DFT results

r2SCAN on HSE06 geometries gives Mg on Zr's site next to Nb on Zr's site in monoclinic ZrO2 in P21/c (charge -2, spin 1/2, about C1 symmetry, nucleus: Zr with 7 O at 2.06 to 2.28 Å, 3.44 Å from the atom with the most spin) (remark: hardly checked against measurements for such a metal; the isotropic part is numerically unsure by about 3 MHz; the isotropic part lacks core polarization; in a test radical the isotropic part was over 25% off the all-electron value) an isotropic ⁹¹Zr hyperfine coupling a of -9.79 MHz.